a-Al2O3 with an OH site density of 7.2 sites/nm², reaction C5HF6O2* + H2 → Hhfac + H* at a full inhibitor layer of hexafluoroacetylacetone (enol) (bound by Hhfac + OH* → C5HO2F6* + H2O; 2.7 per nm²), 1.11 nm² periodic slab model
functional: r2SCAN+rVV10
remark: one patch of a glass that a learned potential made; the slab has a lower form
H-O distance at the transition state (a bond that the reaction forms): 1.21 Å
H-Al distance at the transition state (a bond that the reaction forms): 1.67 Å
H-H distance at the transition state (a bond that the reaction breaks): 0.97 Å
O-Al distance at the transition state (a bond that the reaction breaks): 3.16 Å
lower bound on the transition state's imaginary frequency: 140 cm-1
zero-point correction to the transition-state energy (relative to the separated reactants): 0.17 eV

SiO2 (amorphous, Si-CH3 surface density 4.1/nm²), reaction C-H* + RuO4 → C-(RuO4·H)*, 1.45 nm² periodic slab model
functional: r2SCAN+rVV10
remark: one patch of a glass that a learned potential made; the slab may have a lower form
H-O distance at the transition state (a bond that the reaction forms): 1.13 Å
O-C distance at the transition state (a bond that the reaction forms): 2.19 Å
C-H distance at the transition state (a bond that the reaction breaks): 1.45 Å
lower bound on the transition state's imaginary frequency: 492 cm-1
zero-point correction to the transition-state energy (relative to the separated reactants): -0.08 eV

a-HfO2 with an OH site density of 6.7 sites/nm², reaction OH* + BuNH2 → C4H10N* + H2O (BuNH2 = butylamine), 1.19 nm² periodic slab model
functional: r2SCAN+rVV10
remark: one patch of a glass that a learned potential made
H-O distance at the transition state (a bond that the reaction forms): 1.03 Å
Hf-N distance at the transition state (a bond that the reaction forms): 2.12 Å
N-H distance at the transition state (a bond that the reaction breaks): 1.61 Å
Hf-O distance at the transition state (a bond that the reaction breaks): 3.18 Å
lower bound on the transition state's imaginary frequency: 46 cm-1
zero-point correction to the transition-state energy (relative to the separated reactants): -0.02 eV

pristine Mo(110), reaction C5H7O2* + H2 → Hacac + H* at a full inhibitor layer of acetylacetone (enol) (bound by Hacac → C5H7O2* + ½ H2; 3.3 per nm²), 1.54 nm² periodic slab model
functional: r2SCAN+rVV10
H-O distance at the transition state (a bond that the reaction forms): 1.17 Å
H-H distance at the transition state (a bond that the reaction breaks): 1.08 Å
C-Mo distance at the transition state (a bond that the reaction breaks, shortest of 4): 2.13 Å
C-Mo distance at the transition state (a bond that the reaction breaks, longest of 4): 2.47 Å
O-Mo distance at the transition state (a bond that the reaction breaks, shortest of 6): 2.16 Å
O-Mo distance at the transition state (a bond that the reaction breaks, longest of 6): 3.01 Å

amorphous Si3N4 with 4.3 NH2 and 4.3 NH per nm², reaction N-H* + Hf(OiPr)4 → N-Hf(OiPr)3* + iPrOH (Hf(OiPr)4 = tetraisopropoxohafnium), 2.33 nm² cell
functional: r2SCAN+rVV10
remark: one patch of a glass that a learned potential made; the slab has a lower form
H-O distance at the transition state (a bond that the reaction forms): 1.16 Å
Hf-N distance at the transition state (a bond that the reaction forms): 2.28 Å
N-H distance at the transition state (a bond that the reaction breaks): 1.36 Å
Hf-O distance at the transition state (a bond that the reaction breaks): 2.28 Å
lower bound on the transition state's imaginary frequency: 773 cm-1
zero-point correction to the transition-state energy (relative to the separated reactants): -0.02 eV

amorphous Ta2O5 with 4.7 OH per nm², reaction O-H* + Hf(MeCp)2Me(OMe) → O-Hf(MeCp)2Me* + MeOH (Hf(MeCp)2Me(OMe) = methoxo(methyl)bis(methylcyclopentadienyl)hafnium), 1.27 nm² cell
functional: r2SCAN+rVV10
remark: one patch of a glass that a learned potential made; the slab has a lower form
H-O distance at the transition state (a bond that the reaction forms): 1.05 Å
Hf-O distance at the transition state (a bond that the reaction forms): 2.91 Å
O-H distance at the transition state (a bond that the reaction breaks): 1.39 Å
lower bound on the transition state's imaginary frequency: 56 cm-1

amorphous MoO3 with 4.1 OH per nm² (a model of molybdenum's native oxide), carrying the product of O-H* + MoO2Cl2 → O-MoO2Cl* + HCl, reaction MoO2Cl* + H2 → MoHOCl(OH)*, 1.46 nm² periodic slab model
functional: r2SCAN+rVV10
remark: one patch of a glass that a learned potential made; the precursor's own reaction is doubtful
H-O distance at the transition state (a bond that the reaction forms): 1.24 Å
Mo-H distance at the transition state (a bond that the reaction forms): 1.85 Å
H-H distance at the transition state (a bond that the reaction breaks): 1.08 Å
lower bound on the transition state's imaginary frequency: 1544 cm-1